Simulation summary

We ran r2SCAN meta-GGA on the Mössbauer signal from 193Ir nuclei in PdIrZr₃ (Cmcm) and found that its δIS (Ir, rel. to Ir metal) is 2.11 mm/s.
We ran r2SCAN meta-GGA on the Mössbauer signal from 193Ir nuclei in In₅IrBa (P4/mmm) and found that its δIS (Ir, rel. to Ir metal) is -0.64 mm/s.
When the 193Ir Mössbauer spectrum of Ba4Sr5Ir (I4/mmm) is calculated with r2SCAN meta-GGA, the δIS (Ir, rel. to Ir metal) is 2.66 mm/s.
We ran r2SCAN meta-GGA on the Mössbauer signal from 193Ir nuclei in pyrite IrTe₂ and found that its δIS (Ir, rel. to Ir metal) is -1.16 mm/s.
We ran r2SCAN meta-GGA on the Mössbauer signal from 193Ir nuclei in Ir₂La₅O₁₂ (C2/m) and found that its δIS (Ir, rel. to Ir metal) is -0.39 mm/s.
We ran r2SCAN meta-GGA on the Mössbauer signal from 193Ir nuclei in AgIrBa₂C (P4/mmm) and found that its δIS (Ir, rel. to Ir metal) is 1.86 mm/s.
We ran r2SCAN meta-GGA on the 193Ir Mössbauer spectrum of Sc2Ir3Si (R-3m) and found that its δIS (Ir, rel. to Ir metal) is 0.71 mm/s.
We ran r2SCAN meta-GGA on the Mössbauer signal from 193Ir nuclei in ZnPtIrHf (I-4m2) and found that its δIS (Ir, rel. to Ir metal) is 0.18 mm/s.